Task: estimate the ωB97M-V/SMD//B3LYP-D4 result for the cleavage of the Hf-O bond in HfF3-OSi(OH)3 (a model cluster for Hf silicate) by aqueous HF (microsolvated by 3 extra waters, 1 mol/L etchant, metal binds the entering ligand first) (remark: this method missed its lab check; the metal has fewer neighbors than in many solids, so may react far more easily than its film; the metal may hold too few waters; ωB97M-V's barriers on metals are below measured ones; forms with a further bridge, which can be much lower, were left out).
Answer: effective activation Gibbs energy at 25 °C (maximum rise above the lowest preceding minimum, reactants included) 31.1 kJ mol⁻¹ and per-bond log10 TST rate (rate in s⁻¹) for 1 M etchant at T = 25 °C 7.3

Task: estimate the LC-ωPBE-D3(BJ)/SMD//B3LYP-D4 result for wet-etch cleavage of the Si-C bond of SiF3-C6H5 by OH⁻ in water (cluster stand-in for an as-deposited or plasma-exposed low-k film) (microsolvated by 3 extra waters, 1 mol/L etchant, associative route) (remark: this method missed its lab check).
Answer: effective activation Gibbs energy at 25 °C (maximum rise above the lowest preceding minimum, reactants included) 134.7 kJ mol⁻¹ and per-bond log10 TST rate (rate in s⁻¹) for 1 M etchant at T = 25 °C -10.8

Q: What does ωB97M-V/C-PCM//B3LYP-D4 give for aqueous-phase Ge–O bond scission in the cluster model Ge(GeH3)3–OGeH3 of native GeOx, etchant H3PO4 (microsolvated by 3 extra waters, 1 mol/L etchant, associative route) (remark: this method missed its lab check)?
A: The effective activation Gibbs energy at 25 °C (maximum rise above the lowest preceding minimum, reactants included) is 76.0 kJ mol⁻¹ and the per-bond log10 TST rate (rate in s⁻¹) for 1 M etchant at T = 25 °C is -0.5.

Q: What does DLPNO-CCSD(T)/CBS//B3LYP-D4 plus ωB97M-V/SMD solvation give for the aqueous cleavage of the Si-C bond of SiF3-CH=CH2 (a cluster model of a low-k film, as made or after a plasma) by water (3 further explicit waters, in pure water, an alternative to the lowest path found, associative path) (remark: this method missed its lab check)?
A: The effective activation Gibbs energy at 25 °C (maximum rise above the lowest preceding minimum, reactants included) is 137.4 kJ mol⁻¹.

Q: What does DLPNO-CCSD(T)/CBS//B3LYP-D4 plus ωB97M-V/SMD solvation give for the aqueous oxidation of the Si-Si bond of SiF3-SiH2BH3⁻ (a cluster model of boron-doped silicon) by HO2⁻ (3 extra explicit H2O, [etchant] = 1 M, multistep oxidation pathway) (remark: this method missed its lab check; continuum solvation is poor at so high a charge)?
A: The effective activation Gibbs energy at 25 °C (maximum rise above the lowest preceding minimum, reactants included) is 28.6 kJ mol⁻¹ and the per-bond log10 TST rate (rate in s⁻¹) for 1 M etchant at T = 25 °C is 7.8.

Task: estimate the ωB97M-V/C-PCM//B3LYP-D4 result for Si-N bond breaking by H2O (NH3-assisted, aqueous, Si3N4 cluster model Si(NHSiH3)F2-NHSiH3) (microsolvated by 3 extra waters, 1 mol/L etchant, associative route) (remark: this method missed its lab check; ωB97M-V's Si-N barriers are far below those from measured etch rates).
Answer: effective activation Gibbs energy at 25 °C (maximum rise above the lowest preceding minimum, reactants included) 42.4 kJ mol⁻¹ and per-bond log10 TST rate (rate in s⁻¹) for 1 M etchant at T = 25 °C 5.4

Task: estimate the LC-ωPBE-D3(BJ)/SMD//B3LYP-D4 result for Ge-H bond oxidation by H2O2 in water (SiGe cluster model GeH(SiH3)F-H) (with 3 extra explicit solvent waters and 1 molar etchant, an alternative (concerted oxidation) to the lowest-lying pathway found) (remark: this method missed its lab check; ωB97M-V's barriers for Ge and SiGe are far above those from measured etch rates).
Answer: effective activation Gibbs energy at 25 °C (maximum rise above the lowest preceding minimum, reactants included) 165.2 kJ mol⁻¹

Task: estimate the PBE0-D3(BJ)/SMD//B3LYP-D4 result for the aqueous cleavage of the Si-O bond of Si(OSiH3)(OH)2-OSiH3 (a cluster model of SiO2) by HF2⁻ (4 further explicit waters, etchant at 1 mol/L, associative path) (remark: this method missed its lab check).
Answer: effective activation Gibbs energy at 25 °C (maximum rise above the lowest preceding minimum, reactants included) 47.3 kJ mol⁻¹ and per-bond log10 TST rate (rate in s⁻¹) for 1 M etchant at T = 25 °C 4.5